Calculations on C on O's site in monoclinic HfO2 in P21/c (on the O site with 4 Hf neighbours at a mean 2.20 Å, net spin 1 μB at charge +1 and 0 μB at charge 0, in a metastable form at charge +1) with DFT-r2SCAN (remark: one charge is never the lowest (negative U); the spin is unsure; the host also self-traps holes; such energies were too low in their lab check) yield a vertical emission energy if radiative (hole capture at charge 0) of 0.94 eV and a vertical photoionization energy (hole release from charge +1) of 3.22 eV.